## Mn₃Fe₉Co₂Ni (space group Cm, monoclinic)
PBEsol+DMFT results
largest paramagnetic-state d-shell local moment at long times: 0.810 Bohr magnetons
largest instantaneous d-shell moment m_inst: 2.151 Bohr magnetons
QP mass enhancement: 1.889